{"formula": "Bi2Sb4Se2Te7", "sg": "Cm", "xc": "SevenNet-0+D3(BJ) (machine-learned potential)", "K0 [GPa]": 43}
{"formula": "manganese metal", "sg": "Fm-3m", "xc": "MEAM (force field)", "K0 [GPa]": 136, "experimental value": "Mn (I-43m): bulk modulus 123.56 GPa (298 K)"}
{"formula": "Al2NP", "sg": "P3m1", "xc": "MACE-MPA-0 (machine-learned potential)", "K0 [GPa]": 118}
{"formula": "ordered LiZn0.25Cd0.75P", "sg": "P-43m", "xc": "PET-OMAD-S+D3(BJ) (machine-learned potential)", "K0 [GPa]": 71}
{"formula": "Sn2SiGeO8", "sg": "Immm", "xc": "DFT-r2SCAN", "K0 [GPa]": 243}
{"formula": "LiSrCa3GaAs4", "sg": "Cm", "xc": "PET-OMat-S (machine-learned potential)", "K0 [GPa]": 40}
{"formula": "TiTaRu4Al2", "sg": "R-3m", "xc": "DFT-PBEsol", "K0 [GPa]": 242}
{"formula": "Sc4C3N", "sg": "Pm-3m", "xc": "DFT-PBE", "K0 [GPa]": 162}
{"formula": "Zn10S6TeSe3", "sg": "P1", "xc": "Stillinger-Weber (force field)", "K0 [GPa]": 82}
{"formula": "Cs8BaPbBr12", "sg": "R-3", "xc": "DFT-PBE", "K0 [GPa]": 10}
{"formula": "CuPt-ordered In0.5Ga0.5P", "sg": "R3m", "xc": "DFT-r2SCAN", "K0 [GPa]": 75}
{"formula": "ordered Cd0.4Hg0.2Zn0.4Se0.8S0.2", "sg": "Cm", "xc": "PET-OMAD-S (machine-learned potential)", "K0 [GPa]": 57}
{"formula": "Sn2Ge7Si3", "sg": "P3m1", "xc": "SevenNet-l3i5 (machine-learned potential)", "K0 [GPa]": 57}
{"formula": "Al4AsP3", "sg": "P-43m", "xc": "GFN1-xTB (tight binding)", "K0 [GPa]": 70}
{"formula": "ordered PbCdSe0.5S1.5", "sg": "I4/mmm", "xc": "MACE-MPA-0 (machine-learned potential)", "K0 [GPa]": 51}
{"formula": "ordered W0.75Mo0.25Si2", "sg": "P2/m", "xc": "PET-OMat-S (machine-learned potential)", "K0 [GPa]": 212}
{"formula": "Y2Sc6AlGaN10", "sg": "P1", "xc": "SevenNet-l3i5 (machine-learned potential)", "K0 [GPa]": 181}
{"formula": "ZnSiN2", "sg": "R3m", "xc": "PET-OMat-S+D3(BJ) (machine-learned potential)", "K0 [GPa]": 174}
{"formula": "ordered Ga0.25Al0.75P0.25Sb0.75", "sg": "Amm2", "xc": "PBE+D4", "K0 [GPa]": 60}
{"formula": "FeNi4", "sg": "C2/m", "xc": "EAM (force field)", "K0 [GPa]": 204}
{"formula": "TiPdSi2", "sg": "Pmn21", "xc": "PET-MAD-S 1.6 (machine-learned potential)", "K0 [GPa]": 140}
{"formula": "ordered Al0.5Ga0.5N", "sg": "R-3m", "xc": "r2SCAN+D3(BJ)", "K0 [GPa]": 267}
{"formula": "sinoite (disilicon dinitride oxide)", "xc": "DFT-PBEsol", "K0 [GPa]": 125}
{"formula": "ordered LiBr0.75Cl0.25", "sg": "Pm-3m", "xc": "DFT (LDA)", "K0 [GPa]": 35}
{"formula": "Sn2SiGe3", "sg": "Cm", "xc": "PET-OMat-S (machine-learned potential)", "K0 [GPa]": 51}
{"formula": "InAlO3", "sg": "R3c", "xc": "DFT-PBEsol", "K0 [GPa]": 184}
{"formula": "Co", "sg": "Im-3m", "xc": "DFT-r2SCAN", "K0 [GPa]": 206, "experimental value": "Co (hcp, P63/mmc): bulk modulus 196 GPa (extrapolated to 0 K)"}
{"formula": "ordered ZnSn0.5Ge0.5O3", "sg": "R3", "xc": "SevenNet-l3i5 (machine-learned potential)", "K0 [GPa]": 141}
{"formula": "Ti4CdAlC2", "sg": "P-6m2", "xc": "PET-OMat-S (machine-learned potential)", "K0 [GPa]": 123}
{"formula": "AgCuAl", "sg": "P3m1", "xc": "EAM (force field)", "K0 [GPa]": 120}
{"formula": "Pt2GeSi", "sg": "Pmc21", "xc": "PET-OMAD-S (machine-learned potential)", "K0 [GPa]": 173}
{"formula": "FeCoSi4", "sg": "R-3m", "xc": "SevenNet-l3i5 (machine-learned potential)", "K0 [GPa]": 175}